Computed values

## C7H7CuINO2 [P21/c]
r2SCAN+rVV10 results
E_hull: 176 meV per atom
E_coh per atom: 4.84 eV per atom
density ρ: 2.56 g/cm³
ΔH_f (incl. SOC): -0.290 eV per atom

## NbCo2Zn [P4/mmm]
DFT-r2SCAN results
shear modulus μ: 78.0 GPa
elastic modulus (E): 203 GPa
Poisson's ratio: 0.30
density ρ: 8.70 g/cm³
modulus of hydrostatic compression: 167 GPa
elastic anisotropy index Aᵁ: 0.61

## L21 ScPt2In
DFT-r2SCAN results
number of electrons in occupied 3d states per Sc atom: 1.8
centroid of the occupied Sc 3d PDOS (E_F = 0): -3.04 eV
number of electrons in occupied 5d states per Pt atom: 9.1
centroid of the occupied Pt 5d PDOS (E_F = 0): -3.48 eV
number of electrons in occupied 5s states per In atom: 1.2
centroid of the occupied In 5s PDOS (E_F = 0): -6.74 eV

## pyrite-type palladium disulfide [Pa-3]
DFT-r2SCAN results
perceptual lightness L*: 61
colour parameter a*: -5
colour coordinate b*: -8
C*_ab: 10

## Nb14SnSb [Cmmm]
DFT-r2SCAN results
Drude plasma frequency: 4.41 eV
RMS Fermi velocity: 4.14 ×10⁵ m/s
ρ·λ: 11.1 ×10⁻¹⁶ Ω m²
minimum plasma frequency: 3.80 eV
ħω_p (max): 5.38 eV
best-axis ρλ: 7.36 ×10⁻¹⁶ Ω m²

## HfZr2Ni9 [P4/mmm]
DFT-r2SCAN results
perceptual lightness L*: 84
colour parameter a*: -3
colour coordinate b*: 4
C*_ab: 5

## Hg2PdNpO6 [C2/m]
DFT-r2SCAN results
effective hole mass parallel to b: 1.5 m_e
hole effective mass m_h* at 3° from [001]: 2.1 m_e
m* of holes at 3° from the normal to (100): 28 m_e

## Sc2ZrGa3 [Cmmm]
DFT-r2SCAN results
real part of the dielectric function at 633 nm: -1.6
imaginary dielectric function ε_2(633 nm): 26